Calculated properties

When an In atom (bonded to 5 O; 2.96 Å from the defect) at interstitial H (charge -1; as H on metal; nearest metals Zn at 1.6 Å, In at 2.4 Å, Ga at 2.9 Å, In at 3.0 Å and In at 3.0 Å) in amorphous In-Ga-Zn oxide (In:Ga:Zn = 4:1:1) is calculated with HSE06 on r2SCAN geometries (remark: such values missed their lab check, which had only other elements; a learned potential made the glass; usually not the lowest form at this charge), the quadrupole coupling constant C_Q of ¹¹⁵In is 185 MHz.
When an ordered monolayer of the silanetriol C10H7F17O3Si (O-H* + R-Si(OH)3 → O-Si(OH)2R* + H2O, R = 1H,1H,2H,2H-perfluorodecyl) on α-quartz SiO2(10-10) with 7.6 vicinal silanols per nm² (surface density 2.55 molecules per nm², 2 in each cell) is calculated with rev-vdW-DF2 (remark: this kind of calculation missed its lab check; the silanes aren't cross-linked), the height of the monolayer's topmost atom above that of the uncoated surface, excluding hydrogen atoms is 11.8 angstrom.
When the reaction GeH(GeH3)(OH)-GeH3 + NH2O⁻ (Ge-Ge cleavage, aqueous, Ge cluster model) (extra explicit waters: 3, etchant: 1 M, mechanism: associative) is calculated with ωB97M-V/C-PCM//B3LYP-D4 (remark: this method missed its lab check; ωB97M-V's barriers for Ge and SiGe are far above those from measured etch rates), the Gibbs free energy of activation ΔG‡ at 25 °C for the greatest climb from the reactants or any previously reached minimum is 64.8 kJ/mol and the base-10 logarithm of the per-bond Eyring rate in s⁻¹ at 25 °C and an etchant concentration of 1 mol L⁻¹ is 1.4.
We ran rev-vdW-DF2 on H loss from SiH3N(CH3)2* to give SiH2N(CH3)2* and H* on the Si-terminated (10-12) facet of TaSi2 already carrying 15.7 F adatoms per nm² (surface cell area 1.53 nm²) (remark: this method missed its lab check on clean surfaces' barriers; the layer has a lower arrangement that the search missed; the barrier may be too high, as the path starts above the reactants' lowest state; the surface itself rearranges; counts from the reactant's rearranged layer; the top may be too high, as its layer is in a higher form than the reactant's; the search may have missed a lower arrangement of the layer; may include a further rebuilding of the surface; any barrier to entering the layer is left out) and found that its apparent activation barrier, referenced to the gas-phase reactant is 0.09 eV.
When an O atom (bonded to 2 In and 1 Ga; 3.52 Å from the defect) at an O vacancy holding one H (charge +1; as H on metal; the missing O was bonded to 4 In; nearest metals In at 2.1 Å, In at 2.1 Å, In at 2.4 Å, In at 2.5 Å and Ga at 3.4 Å) in amorphous In-Ga-O with In:Ga = 2:1 is calculated with DFT (r2SCAN) (remark: not checked against measurements; a learned potential made the glass; without the cell's charged background, about 0.2 eV higher per unit of positive charge; with the core hole its sign may differ), the initial-state O 1s core-level binding energy shift relative to the O average in the defect-free film is -0.18 eV and the O 1s binding energy shift in the initial-state approximation, relative to the same atom without the defect is 0.10 eV.
We ran HSE06 at r2SCAN's lattice on the (Be_In + Sn_In) complex in cubic InP [#216] (charge 0, Cs symmetry, local vibrational mode: the 2nd highest of 6) and found that its harmonic frequency calculated in the 64-atom host supercell with one k-point is 453 cm-1.
When an m-HfO2 (-111) slab in vacuum (P21/c, 6 cation layers) (2 H2O per face per 44 Å² cell, with 2 Al substituting Hf and 1 O vacancy in the same cell, dopants in the first cation layer) is calculated with r2SCAN on r2SCAN+rVV10 geometries (remark: not checked against measurements; includes a lasting rearrangement of the host), the E_sol(Al) w.r.t. α-Al₂O₃ and monoclinic HfO2 is 0.381 eV per Al.
We ran rev-vdW-DF2 on Ta(NH)I3/ε-TaN(10-11) (N-terminated surface) (remark: a pose with a barely broken bond is lower; some starts fell apart, so it may be short-lived) and found that its nearest surface N distance from adsorbate Ta is 2.00 angstrom, its shortest adsorbate-surface Ta-Ta bond length is 2.77 angstrom, its nearest surface Ta distance from adsorbate I is 2.83 angstrom, its nearest surface Ta distance from adsorbate N is 2.07 angstrom, its d_max(Ta-I) within the adsorbate is 3.41 angstrom and its intra-adsorbate Ta–N bond length is 1.93 angstrom.
We ran PBEsol ΔSCF on r2SCAN+rVV10 geometries on an N atom (in C4H12InN2; bonded to 2 C and In) of the adsorbed product of the step O-H* + In(NMe2)3 → O-In(NMe2)2* + HNMe2 on ZnO(0001) (wurtzite, hydroxylated, 5.6 bridging OH/nm²) (adsorbate coverage of 0.92 per nm²) (remark: its lab check passed, but had no case like this; the slab has an unscreened polarization field; the slab's own field lowers the top's lines by roughly 0.2 eV against the substrate's; the product may have lower forms) and found that its N 1s core-level binding energy (CLBE, from the surface's pre-adsorption vacuum level, aligned to one measured peak) is 400.77 eV.
We ran DFT (r2SCAN) on an O atom (bonded to 2 Ga and 1 Zn; 2.64 Å from the defect) at an O vacancy holding one H (charge -1; as H on metal; the missing O was bonded to 1 In and 2 Ga; nearest metals Ga at 1.9 Å, Ga at 1.9 Å, Zn at 3.0 Å, Ga at 3.1 Å and Ga at 3.2 Å) in amorphous InGaZnO_x (In/Ga/Zn molar ratio 1/2/1) (remark: not checked against measurements; a learned potential made the glass; it may ionize in a larger cell; metals trap two of the electrons, and in HSE06 such forms are almost never as stable as charge +1; includes a lasting rearrangement of the glass; without the cell's charged background, about 0.2 eV higher per unit of positive charge; with the core hole its sign may differ) and found that its initial-state O 1s core-level binding energy shift relative to the O average in the defect-free film is 0.22 eV and its O 1s binding energy shift in the initial-state approximation, relative to the same atom without the defect is -0.03 eV.
We ran ωB97M-V/SMD//B3LYP-D4 with 12 explicit outer waters on [Pb(C2H7NO)(OH)(H2O)]⁺ in aqueous solution (seesaw, singlet, ligand bound by 1 alcohol OH and 1 amine N, protonated at coordinated alcohol O; ligand, in any protonation state: ethanolamine) and found that its net IAO charge on the outer-sphere waters is -0.05 e.
We ran r2SCAN+rVV10 on the reaction SiH2Br2(g) → SiH2Br* + Br* (dissociative adsorption; SiH2Br goes to the Si rest atom and Br to the Si adatom) at an adatom and the nearest rest atom (bare Si and bare Si) on adatom-reconstructed clean Si(111)-2×2 (1.54 nm² surface cell) (remark: not checked against measurements) and found that its adsorption energy before reaction, E(adsorbed) − E(separated) is -0.47 eV and its reaction energy from separated reactants to product is -2.26 eV.
When an N atom (in C6H17HfN2O; bonded to 2 C and Hf) of the adsorbed product of the step O-Hf(NEtMe)3* + H2O → O-Hf(NEtMe)2(OH)* + HNEtMe (earlier: Hf(NEtMe)4 binds at O-H and loses NEtMe as HNEtMe) on hydroxylated monoclinic ZrO2(-111) surface (4.5 bridging OH/nm²) (adsorbate coverage of 0.75 per nm²) is calculated with r2SCAN ΔSCF on r2SCAN+rVV10 geometries (remark: not checked against measurements; the product may have lower forms), the N 1s core-level shift relative to N bonded to 2 C and one Hf in gas-phase Hf(NEtMe)4 is -0.53 eV, the initial-state contribution to the N 1s core-level shift relative to N bonded to 2 C and Hf in gas-phase Hf(NEtMe)4 is 0.22 eV and the final-state contribution to the N 1s core-level shift relative to N bonded to 2 C and Hf in gas-phase Hf(NEtMe)4 is -0.75 eV.
We ran RPBE on a lead adatom on rhodium (100) (remark: the same calculation in r2SCAN+rVV10 missed its lab check on metal adatoms) and found that its energy of adsorption from the free atom (negative for stable adsorption) is -4.162 eV.
We ran rev-vdW-DF2 on CH2CH2I on the hfac-covered Ir(111) surface (1.9 hfac nm⁻²) (1.61 nm² cell, hfac: hexafluoroacetylacetonate) and found that its Bader net charge Q_ads is 0.32 e, its ΔΦ (after minus before adsorption) is -0.50 eV and its highest harmonic wavenumber of the adsorbate is 3055 cm-1.
When gaseous ZrCl(NH2) (name: amidochlorozirconium) is calculated with binary-encounter-Bethe (BEB) theory on G0W0 levels//ωB97X-D3(BJ) (remark: not checked against measurements; a ground state's spin is unsure), the peak value of the total electron ionisation cross-section Q_ion is 12.5 Å² and the position of the maximum in the electron ionisation cross-section is 64 eV.